Simulation summary

cubic thallium calcium chloride (TlCaCl3) (Pm-3m) / MACE-MPA-0 (machine-learned potential) (remark: without LO-TO splitting) / maximum zone-center phonon frequency (no LO-TO splitting): 253 cm⁻¹
monoclinic ordered Cd0.25Zn0.75O (Pm), [010] axis strained uniaxially by -1% / PBEsol / volume per atom: 13 Å³/atom